Simulation summary

Ni(acac)_ad → Ni_ad + acac_ad on NiSi(111) (Ni/Si termination), acac: acetylacetonate | harmonic transition-state theory on optB88-vdW//rev-vdW-DF2 (remark: the same calculation in rev-vdW-DF2 missed its lab check on barriers; no saddle was found on the path) | log10 of the forward rate constant in s⁻¹ at 200 °C 11.9 | log10 of the forward rate constant in s⁻¹ at 300 °C 12.2 | log10 of the forward rate constant in s⁻¹ at 400 °C 12.5 | log10 of the site-normalized backward rate constant in s⁻¹ at unit coverages, 300 °C 9.6